DFT results

r²SCAN + Landauer transport predicts that S substituting for Ni at the Σ9 (221)[1-10] symmetric tilt grain boundary in CsCl-type NiAl (4.06 solute atoms per nm²) (remark: this method missed its lab check on pure metals' clean boundaries; a lower structure may exist; the solute changed the boundary's structure; may not be converged) has a specific resistance added to the clean boundary's of 0.42 fΩ m², a specific resistance of 1.54 fΩ m², a mean electron reflection probability of 62.0 % and a Landauer conductance per area of 0.4027 ×10¹⁵ S/m².
r²SCAN + Landauer transport predicts that W at the (11-21)[1-100] symmetric tilt grain boundary in hcp Ru (substituting for Ru, 4.77 solute atoms per nm²) (remark: this method missed its lab check on pure metals' clean boundaries; may not be converged) has a specific resistance added to the clean boundary's of 0.117 fΩ m², a specific resistance of 0.513 fΩ m², a mean electron reflection probability of 44.7 % and a Landauer conductance per area of 0.8696 ×10¹⁵ S/m².
PBEsol + Landauer transport predicts that S at an asymmetric GB (Σ75, misorientation angle 52.2°, planes (3 -4 0)/(2 -11 10)) in Mo (bcc) (lowest-energy structure located, 5.37 solutes per nm²) (remark: the same calculation in r2SCAN missed its lab check on pure metals' clean boundaries; the solute changed the boundary's structure; a lower structure may exist) has a specific resistance added to the clean boundary's of 0.239 fΩ m², a specific resistance of 1.14 fΩ m², a mean electron reflection probability (incident from the (3 -4 0) grain) of 58.5 %, a mean electron reflection probability (incident from the (2 -11 10) grain) of 57.9 % and a Landauer conductance per area of 0.5083 ×10¹⁵ S/m².
r²SCAN + Landauer transport predicts that Ni at the Σ3 [1-10] symmetric tilt grain boundary with (111) boundary plane in bcc W (interstitial dopant, areal concentration 2.87×10¹⁸ m⁻²) (remark: this method missed its lab check on pure metals' clean boundaries; may not be converged) has a specific resistance added to the clean boundary's of -0.42 fΩ m², a specific resistance of 1.05 fΩ m², a mean electron reflection probability of 47.0 % and a Landauer conductance per area of 0.4477 ×10¹⁵ S/m².
PBEsol + Landauer transport gives Mo segregated to the Σ11 (113)[1-10] symmetric tilt GB in face-centred cubic Cu (solute in place of Cu, solute density per area 4.72 nm⁻²) (remark: the same calculation in r2SCAN missed its lab check on pure metals' clean boundaries; what a magnetic solute adds depends strongly on the functional; the functionals differ on the solute's moment; may not be converged; its magnetic state is unsure) a specific resistance added to the clean boundary's of 1.07 fΩ m², a specific resistance of 1.14 fΩ m², a mean electron reflection probability of 56.4 % and a Landauer conductance per area of 0.4960 ×10¹⁵ S/m².
PBEsol + Landauer transport gives the CsCl-type RuAl Σ5(210)[001] STGB decorated with F interstitials (solute coverage 0.84 atoms/nm²) (remark: the same calculation in r2SCAN missed its lab check on pure metals' clean boundaries; may not be converged; the boundary changed form in its last relaxation) a specific resistance added to the clean boundary's of 0.070 fΩ m², a specific resistance of 1.76 fΩ m², a mean electron reflection probability of 70.2 % and a Landauer conductance per area of 0.3980 ×10¹⁵ S/m².
LAK + Landauer transport predicts that Co substituting for Si at the asymmetric 61.9° grain boundary (1 -5 5)/(-7 -1 1) (Σ17) in fluorite CoSi2 (lowest-energy configuration found, 3.96 antisites/nm²) (remark: the same calculation in r2SCAN missed its lab check on pure metals' clean boundaries; includes any change in the boundary's own structure; may depend on the cell's size; without spin, though a magnetic state lies lower; may not be converged) has a specific resistance added to the clean boundary's of 0.45 fΩ m².
LAK + Landauer transport predicts that W_Sc substitution at the Σ5 (210)[001] STGB in Cu3Au-type Al3Sc (solute coverage 0.89 atoms/nm²) (remark: the same calculation in r2SCAN missed its lab check on pure metals' clean boundaries; may not be converged) has a specific resistance added to the clean boundary's of 0.080 fΩ m², a specific resistance of 1.64 fΩ m², a mean electron reflection probability of 48.6 % and a Landauer conductance per area of 0.2957 ×10¹⁵ S/m².
PBEsol + Landauer transport gives B solute at the Rh Σ5(210)[001] STGB (fcc) (interstitial dopant, areal concentration 6.19×10¹⁸ m⁻²) (remark: the same calculation in r2SCAN missed its lab check on pure metals' clean boundaries; the solute changed the boundary's structure; may not be converged) a specific resistance added to the clean boundary's of 0.062 fΩ m², a specific resistance of 0.380 fΩ m², a mean electron reflection probability of 47.1 % and a Landauer conductance per area of 1.240 ×10¹⁵ S/m².
r²SCAN + Landauer transport predicts that H solute at the Ir Σ5(210)[001] STGB (fcc) (interstitial dopant, areal concentration 1.21×10¹⁸ m⁻²) (remark: this method missed its lab check on pure metals' clean boundaries; may not be converged) has a specific resistance added to the clean boundary's of -0.008 fΩ m², a specific resistance of 0.450 fΩ m², a mean electron reflection probability of 48.0 % and a Landauer conductance per area of 1.068 ×10¹⁵ S/m².
r²SCAN + Landauer transport gives an interstitial nitrogen impurity at the (113) twin interface in C54 TiSi2 (coverage of 1.4 solute atoms per nm², with c the longest axis and a the shortest) (remark: this method missed its lab check on pure metals' clean boundaries; may not be converged) a specific resistance added to the clean boundary's of 0.2 fΩ m², a specific resistance of 1.87 fΩ m², a mean electron reflection probability of 52.9 % and a Landauer conductance per area of 0.2830 ×10¹⁵ S/m².